First-principles data

With rMS-RPBEl, we obtain for Al2CN2W5 [R-3m] (remark: doubtful: it includes the strain energy of another functional's geometry) an enthalpy of formation of 0.17 eV atom⁻¹.
Calculations on CoMoRh [P2_1/m] with MACE-MPA-0 (machine-learned potential) yield an enthalpy of formation of -0.07 eV atom⁻¹.
Calculations on Ga2S2Se [R-3m] with rev-vdW-DF2 yield an enthalpy of formation of -0.57 eV atom⁻¹.
Calculations on Al5CuIrMo [P3m1] with DFT (LDA) (remark: doubtful: it includes the strain energy of another functional's geometry) yield an enthalpy of formation of -0.34 eV atom⁻¹.